First-principles data

Compound, Space group, Case, Functional, Remark, Result
Sr4Zr3O10, #139, CB electrons, r2SCAN with spin–orbit coupling, -, Seebeck coefficient at 900 K (doping 1e+18 per cm³) -611 μV/K; Seebeck coefficient at 900 K (doping 1e+19 per cm³) -413 μV/K; Seebeck coefficient at 900 K (doping 1e+20 per cm³) -221 μV/K; Seebeck coefficient at 900 K (doping 1e+21 per cm³) -91 μV/K
Pb2LuAl3O8, #224, -, r²SCAN, has imaginary modes; without LO-TO splitting, highest zone-center phonon 1014 cm-1
defect chalcopyrite HgAl2Te4, -, -, r2SCAN with spin–orbit coupling, -, undoped Seebeck coefficient (600 K) -541 μV/K; undoped Seebeck coefficient (900 K) -401 μV/K
Hg2As3Br, #15, 600 K, r2SCAN+rVV10, -, median speed (heat carriers along the worst direction) 0.90 km/s; median lifetime (heat carriers along the worst direction) 9.6 ps
BeB2C2, #59, 300 K, r²SCAN, -, lattice thermal conductivity within one 100 nm grain (a) 66 W/(m K); lattice thermal conductivity within one 100 nm grain (b) 17 W/(m K); lattice thermal conductivity within one 100 nm grain (c) 65 W/(m K)
InGaHfF6, #5, -, r²SCAN, -, largest electrons' part of the Pockels coefficient 0.47 pm/V
MgVAsO6, P-31c, -, r²SCAN, has imaginary modes, most imaginary phonon frequency -85 cm-1; highest phonon frequency 763 cm-1; highest longitudinal phonon frequency at gamma 763 cm-1
Ti4O5, I4/m, -, r2SCAN+U, "In frozen waves, with the same functional and other k-points, the mode nearest to the one at 177 cm⁻¹ lies at 189, so that frequency is doubtful; In frozen waves, with the same functional and other k-points, the mode nearest to the one at 539 cm⁻¹ lies at 515, so that frequency is doubtful", highest mode slope 6.5 cm-1/GPa; highest mode Gruneisen parameter 2.16; least Gruneisen parameter of modes from 50 cm-1 -1.02; bulk modulus 179 GPa